Computed values

compound, space group, system, experimental value, method, net magnetic moment μ [Bohr magnetons per atom]
Fe₃Ge, "Pm3̄m, No. 221", -, saturation moment per atom 1.65 μB (cubic), GGA-PBEsol, 1.6
CdPdNiIn, "F4̄3m, No. 216", lattice fixed to that of MgPdNiIn, -, BLYP, 0.0